r2SCAN gives PbSi3Ge4 (#156) a ρ_calc of 5.121 g/cm^3, an avg. NN distance rNN of 2.451 Å, a lattice parameter a of 4.028 Å, a cell length c of 13.43 Å and an average Pb-site bond length (4 nearest neighbors) of 2.631 Å. PBEsol predicts that Li2MgZrSe4 (#10) has a lowest zone-center optical phonon frequency (negative if imaginary) of 47.52 cm⁻¹. PBEsol gives CuTi2Sb2P (#8) a longitudinal sound velocity vl (polycrystalline) of 5.215 km s⁻¹, a transverse acoustic velocity vT in polycrystalline form of 2.795 km s⁻¹ and an elastic-constant Debye temperature TD of 358.2 K. r2SCAN gives Ti3Ir2CuGa2Al (#38) (remark: doubtful) a room-temperature resistivity of 94 μΩ cm. r2SCAN gives NaLiMgTe2 (#156) an orientation-averaged phonon thermal conductivity at 300 K of 2.078 W/m-K, a lattice thermal conductivity κ⊥ (normal to c) at 300 K of 2.598 W/m-K, a lattice thermal conductivity κL along c at 300 K of 1.036 W/m-K and a direction-averaged lattice contribution to the thermal conductivity at 300 K with every element isotopically pure of 2.103 W/m-K. r2SCAN+D3(BJ) gives Na2ThBrCl5 (#8) (remark: doubtful) a hole effective mass (harmonic mean over directions) of 2.689 mₑ. WC predicts that KInO2 (P63/mmc) (remark: doubtful) has a hole effective mass (harmonic mean over directions) of 1.664 mₑ. PET-OMat-S (machine-learned potential) predicts that TiAuIn2 (P4/mmm) (-3.6% uniaxial strain along [001]) has a strain-induced change in total energy of 5.996 meV/atom and a stress along the uniaxial loading direction (positive for tension) of -2.298 GPa. PET-OMat-S (machine-learned potential) gives ZnAl4Sb4S (R3m) a Hill shear modulus of 25.62 GPa, a VRH Young's modulus of 65.36 GPa, an elastic stiffness c11 of 84.56 GPa, an elastic stiffness c12 of 32.69 GPa, an elastic stiffness c13 of 25.95 GPa and an elastic stiffness c33 of 99.22 GPa. r2SCAN predicts that Na2Ca2AsP (#115) has a ρ_calc of 2.410 g/cm^3, an avg. NN distance rNN of 2.948 Å, a P–neighbour distance averaged over the 8 closest atoms of 2.948 Å and an As–neighbour distance averaged over the 8 closest atoms of 2.974 Å. r2SCAN gives SrBiBS4 (C2/m) (-2.4% biaxial strain in the (100) plane) a strain-induced change in total energy of 7.347 meV/atom and a mean in-plane stress (negative in compression) of -2.196 GPa. r2SCAN gives SnSi3Ge4 (P3m1) (at 0.5 GPa) a theoretical energy band gap of 0.0 eV. SevenNet-l3i5+D3(BJ) (machine-learned potential) gives AgGa4AlS8 (#111) a lowest zone-center optical phonon frequency (negative if imaginary) of 50.62 cm⁻¹. r2SCAN gives Sc3HfAl2Rh6 (#71) a volume per atom of 16 Å3/atom. DD-r2SCANH predicts that Mg2GeSiP4 (#82) has a theoretical lowest direct bandgap of 2.311 eV. r2SCAN gives Be3ZnSe4 (#215) (+0.5% biaxial strain in the (110) plane) a theoretical energy band gap of 3.1 eV.